Calculated properties

crystal & space group & case & theory & remark & formation energy [eV/atom] \\
\hline
RbIrS2 & P-3m1 & - & RPA@r²SCAN & - & -0.9 \\
tetragonal Cd$_2$ScPd$_3$ & P4/mmm, no. 123 & - & BEEF-vdW & - & -0.6 \\
rhombohedral Hf$_7$Co$_6$ & R$\bar{3}$m, no. 166 & - & PBEsol & - & -0.3 \\
cubic NaAg$_3$HfO$_4$ & P$\bar{4}$3m, no. 215 & - & MACE-MPA-0 (machine-learned potential) & - & -1.2 \\
rhombohedral CaInI$_3$ & R3m, no. 160 & - & r²SCAN+rVV10 & - & -1.5 \\
monoclinic NbNi$_5$ & C2/m, no. 12 & - & PBEsol & - & -0.2 \\
tetragonal W$_2$FeB$_2$ & P4/mbm, no. 127 & - & OFR2 & - & -0.4 \\
trigonal Sr$_3$Ta$_2$HfO$_9$ & P$\bar{3}$m1, no. 164 & - & PBEsol & - & -3.1 \\
hexagonal YPt$_2$Pb & P6$_3$/mmc, no. 194 & - & PET-OMat-S (machine-learned potential) & - & -0.8 \\
MoMnFeAl & F-43m & - & vdW-DF-C09 & - & -0.2 \\
C10H4F2O2S & Pnma & - & r²SCAN+D3(BJ) & - & -0.3 \\
orthorhombic Mo$_2$Ga$_3$Si & Fdd2, no. 43 & - & r2SCAN & - & 0.0 \\
monoclinic Sn$_2$Se$_3$ & C2/c, no. 15 & - & HSE06 & doubtful: it includes the strain energy of another functional's geometry & -0.2 \\
tetragonal Ta$_2$NbMo$_3$ & I4/mmm, no. 139 & ordered I4/mmm structure with 67% unlike-atom pairs & PBEsol & - & -0.2 \\
trigonal In$_4$NP$_2$As & P3m1, no. 156 & - & MACE-MPA-0 (machine-learned potential) & - & -0.1 \\
orthorhombic Co$_5$Ni$_3$Pd$_2$ & Amm2, no. 38 & - & PBEsol & - & 0.1 \\